Compound	Symmetry	Case	Functional	Remark	Change of the net moment by a vacancy [μB]
Sc3Ga5O12	No. 230	neutral V_Ga defect	DFT (r2SCAN)	-	1
YVO3	No. 62	neutral Vac_O defect	hybrid DFT (HSE06)	-	0.00
V6O13	Fmmm	neutral O vacancy	DFT (r2SCAN)	-	0.91
NdCuS2	No. 14	neutral V_S defect	r2SCAN+rVV10	4f moments left out	0.00